First-principles data

OH-terminated m-HfO2(-111) (terminal OH: 2.3 nm⁻², bridging OH: 2.3 nm⁻²), N atom (in C12H30HfN3; bonded to 2 C and Hf) of the adsorbed product of the step O-H* + Hf(NEt2)4 → O-Hf(NEt2)3* + HNEt2, θ = 0.76 nm⁻² by r2SCAN on r2SCAN+rVV10 geometries (remark: the product may have lower forms) => ground-state q_Bader(N) -1.29 e, atoms-in-molecules (AIM) charge on N with the core vacancy present and its charge counted -1.20 e, ΔN_Bader of the adsorbate (core-hole state minus ground state, overestimates charge transfer) 0.19
uncovered GaN(10-10) surface, reaction MoO2Cl2 → MoO2Cl* + Cl* (dissociative adsorption), 0.99 nm² supercell by r2SCAN+rVV10 => zero-point vibrational contribution to the energy of reaction, with the separated reactants as the zero of energy and the product as the final state 0.02 eV
bare (110) face of molybdenum, inhibitor layer of 3-hexyne (bound by hexyne → C6H9* + ½ H2), surface cell area 1.54 nm² by optB88-vdW//r2SCAN+rVV10 (remark: r2SCAN+rVV10 missed its lab check on layers' densities and losses) => reaction energy per additional molecule on increasing the coverage from 0 to 0.7 nm⁻² -3.39 eV, reaction energy per additional molecule on increasing the coverage from 0.7 to 1.3 nm⁻² -3.41 eV, reaction energy per additional molecule on increasing the coverage from 1.3 to 2 nm⁻² -3.25 eV, reaction energy per additional molecule on increasing the coverage from 2 to 2.6 nm⁻² -3.19 eV, reaction energy per additional molecule on increasing the coverage from 2.6 to 3.3 nm⁻² -1.59 eV, reaction energy per additional molecule on increasing the coverage from 3.3 to 3.9 nm⁻² -1.01 eV
the gas-phase reaction (CH3)2NNH2 → CH3NCH2 + NH3 by PBE0-D3(BJ) (remark: the same calculation in ωB97M-V missed its lab check on main-group barriers) => activation enthalpy of an individual reaction step at 298 K 287.9 kJ mol⁻¹, Eyring activation entropy at 298 K and 1 bar (single step) -1 J/(mol K)